{"formula": "YRh2B2C(1 0 0) slab", "sg": "I4/mmm, tetragonal", "case": "9.4 Å thick film", "xc": "DFT (r2SCAN)", "electronic density of states near the Fermi level (within about 0.2 eV) [states/eV per atom]": 0.275}
{"formula": "Sc3Se2S2", "sg": "C2/m", "case": "(110) surface, 3.5 Å film", "xc": "MACE-MPA-0 (machine-learned potential)", "specific surface energy [J/m2]": 0.6}
{"formula": "PdNi5Te8", "sg": "F-43m, cubic", "xc": "MACE-MPA-0 (machine-learned potential)", "volume [Å^3/atom]": 23}
{"formula": "CuTi2Te4", "sg": "I41/amd", "xc": "HSE12s", "remark": "doubtful: the cells may be in different spin or electronic states, so their differences needn't come from the stated change", "largest atomic spin magnetic moment [μ_B]": 0.968}
{"formula": "Hf3Rh2CuGaAl2", "sg": "Amm2", "case": "(010) surface, 18.5 Å film", "xc": "HISS", "WF [eV]": 4.1}
{"formula": "Sc2PdAu", "sg": "P4/mmm, tetragonal", "case": "neutral antisite gold on the scandium sublattice, 32 atoms/cell", "xc": "DFT (r2SCAN)", "average outward breathing displacement of the defect's nearest neighbours [angstrom]": 0.023, "maximum displacement of a host atom from its unrelaxed position [angstrom]": 0.235}
{"formula": "Sr3In2Sn2", "sg": "Immm", "case": "(100) surface, 11.4 Å film", "xc": "hybrid DFT (HSE06)", "WF [eV]": 3.8}
{"formula": "SnSi2Ge3", "sg": "Pm", "case": "neutral Ge-on-Si antisite (site 2 of 4), 24-atom cell", "xc": "hybrid DFT (HSE06)", "theoretical largest gap near EF [eV]": 0.699, "theoretical energy gap between occupied and unoccupied states [eV]": 0.699}
{"formula": "Sr2CaI6", "case": "neutral strontium vacancy in a sheet, 45 atoms/cell", "xc": "DFT (LDA)", "electron affinity (EA) [eV]": 6.3}
{"formula": "In2Ga2S3Te", "sg": "P3m1", "case": "neutral In vacancy (site 1 of 2), 32-atom cell", "xc": "DSH", "remark": "doubtful", "net spin magnetic moment per cell [μ_B]": 1}
{"formula": "CaY2Se4(1 1 0) slab", "sg": "Imma, orthorhombic", "case": "5.8 Å thick film", "xc": "MS1", "ionisation energy [eV]": 5.5}
{"formula": "RhPtCu2(11-20) slab", "sg": "R3m, rhombohedral", "case": "5.3 Å thick film", "xc": "DFT (r2SCAN)", "mean nearest-neighbour (NN) spacing [angstrom]": 2.516, "film thickness (nucleus to nucleus) [angstrom]": 4.036, "shortest interatomic distance [angstrom]": 2.480}
{"formula": "RuFe2Al3", "sg": "P4/mmm, tetragonal", "xc": "DFT-PBEsol", "remark": "without LO-TO splitting", "highest-frequency Γ mode without LO–TO splitting [cm^-1]": 347}
{"formula": "Co3Ni(1 0 0) slab", "sg": "Pmmn, orthorhombic", "case": "4.0 Å thick film", "xc": "DFT-PBEsol", "mean nearest-neighbour (NN) spacing [angstrom]": 2.355, "film thickness (nucleus to nucleus) [angstrom]": 1.969, "shortest interatomic distance [angstrom]": 2.342}
{"formula": "V4CrMn", "sg": "P4/mmm, tetragonal", "case": "neutral antisite manganese on the vanadium sublattice (next to 1 Cr, 4 Mn and 9 V), 24 atoms/cell", "xc": "mBEEF", "electronic density of states near the Fermi level (within about 0.4 eV) [states/eV per atom]": 0.822}
{"formula": "RbScGaF7", "sg": "Amm2, orthorhombic", "xc": "SevenNet-l3i5 (machine-learned potential)", "volume [Å^3/atom]": 14}